Calculated properties

Li₂CaAg₄ (space group No. 139) by r2SCAN → phonon-limited resistivity at 300 K along the best direction in r2SCAN 7.46 μΩ cm, ratio of the highest to the lowest resistivity by direction in r2SCAN 1.13, phonon-limited resistivity at 77 K by Ziman's formula in r2SCAN 1.40 μΩ cm, rise of the phonon-limited resistivity with temperature at 300 K in r2SCAN 0.362 % per K, Drude lifetime of the electrons at 300 K in r2SCAN 17.5 fs, plasma energy in r2SCAN 5.88 eV